First-principles data

Formula, Space group, Functional, Elastic shear modulus [GPa], Young's modulus [GPa], Poisson's ratio (μ), Theoretical density [g/cm^3], Bulk modulus B [GPa], Universal anisotropy index A^U, measured
Sc3RuPt2Ga3, P-62m, DFT (r2SCAN), 53.4, 142, 0.33, 9.13, 134, 0.17, -
Ag2HgGeS4, I-42m, DFT (r2SCAN), 16.0, 44.1, 0.38, 5.53, 60.7, 0.81, Ag2HgGeS4 (orthorhombic): density 5.629 g/cm³ (X-ray density)
Ho2CdGe2, P4/mbm, DFT (r2SCAN), 54.3, 134, 0.23, 8.94, 83.6, 0.67, -
Ge2Sb2Se5, P-3m1, r2SCAN+rVV10, 27.6, 67.8, 0.23, 5.81, 39.1, 1.1, -
SrSn5Se6, C2/m, r2SCAN+rVV10, 22.6, 59.2, 0.31, 5.78, 50.9, 6.7, -
BaCu13, Fm-3c, DFT (r2SCAN), 41.5, 111, 0.33, 8.19, 111, 0.00, -
α-arsenic triselenide, -, r2SCAN+rVV10, 13.4, 33.1, 0.23, 4.91, 16.3, 3.6, "density 4.85 g/cm³ (monoclinic, single crystal, 293 K); As2Se3 (amorphous): shear modulus 8 GPa, Poisson's ratio 0.297 (glass), bulk modulus 14 GPa (adiabatic); As2Se3 (amorphous, glass): Young's modulus 18.3 GPa"
TiMnCoPt, Pmmm, DFT (r2SCAN), 71.0, 186, 0.31, 10.6, 157, 1.6, -
Ca2PdGe3, P6/mmm, DFT (r2SCAN), 42.1, 104, 0.24, 5.12, 60.7, 0.79, -
hexagonal CoNiP, -, DFT (r2SCAN), 97.8, 258, 0.32, 7.81, 235, 0.17, -
BaPdGa3, Cmcm, DFT (r2SCAN), 36.4, 92.4, 0.27, 6.94, 66.1, 0.20, -
Sc3Te, Cmcm, DFT (r2SCAN), 40.5, 102, 0.26, 4.59, 69.4, 0.31, -